1. Ni3Al (Pm-3m), L1₂ structure, shear on (111) along [11-2], all other stresses relaxed: DFT (PBEsol) (remark: past the first instability in PBEsol) d_min(Ni–Ni) at peak stress (neighbor pairs of the unstrained lattice) 2.44 Å, d_max(Ni–Ni) at peak stress over the neighbour pairs of the undeformed lattice 2.68 Å, smallest nickel–aluminum separation at maximum stress between atoms that were neighbours at zero strain 2.44 Å, max. Ni-Al interatomic distance at max. stress (zero-strain neighbor list) 2.68 Å
2. interstitial H near the GeO2/Ge(110) interface, 2.4 Å from interface 2 into the Ge, 2×Ge bonds at Q = +1, 1×Ge bonds at Q = -1, EF at Ge valence-band top, chemical potential from the isolated H2 molecule: DFT (r2SCAN) (remark: one site in one model; not checked against measurements) formation energy (q = +1) 1.15 eV, formation energy (q = 0) 1.65 eV, formation energy (q = -1) 1.68 eV